Simulation summary

Cd2MgSeTe2 (No. 156), neutral tellurium vacancy defect (Vac_Te) (next to 4 Cd), 24-atom supercell by DFT (PBE) → average displacement of first-nearest-neighbor atoms away from the defect site -0.096 angstrom, displacement d_max of the most displaced host atom 1.160 angstrom
WMoSe4 (P-3m1), neutral Se-on-Mo antisite, 36-atom cell by PBE+D3(BJ) → average displacement of first-nearest-neighbor atoms away from the defect site 0.152 angstrom, displacement d_max of the most displaced host atom 0.200 angstrom
ordered Ge0.25Si0.75 (No. 156), neutral silicon vacancy defect (Vac_Si) (site 4 of 9), 48-atom supercell by DFT (PBEsol) → average displacement of first-nearest-neighbor atoms away from the defect site -0.570 angstrom, displacement d_max of the most displaced host atom 1.989 angstrom
ordered W0.5Mo0.5S1.5Se0.5 (No. 156), neutral sulfur-on-selenium antisite defect (S_Se), 24-atom supercell by r²SCAN+D3(BJ) → average displacement of first-nearest-neighbor atoms away from the defect site -0.021 angstrom, displacement d_max of the most displaced host atom 0.021 angstrom